- Si(001)–SiO2 interface model 2, Si atom (bonded to 1 O at 1.64 Å and 3 Si at 2.44 to 2.48 Å; 1.4 Å from the defect's centre; 1.3 Å into the Si from the interface) at an O vacancy (charge 0; 0.9 Å into the Si from the interface) in a stack: HSE06 ΔSCF (remark: atoms' shifts narrowly missed their lab check; one small model of the interface; the frozen core made Si's shifts 12% too large in test molecules) core-level Si 2p binding-energy shift (relative to the mean line inside the Si without the defect) 1.20 eV